{"compound": "tellurobismuthite (Bi₂Te₃)", "method": "vdW-DF-cx", "ΔHf [eV per atom]": -0.22, "expt.": "formation enthalpy -79 kJ/mol (trigonal)"}
{"compound": "tetragonal Ti₅NbFe₄", "space_group": "P4/mmm", "method": "r2SCAN", "ΔHf [eV per atom]": -0.16}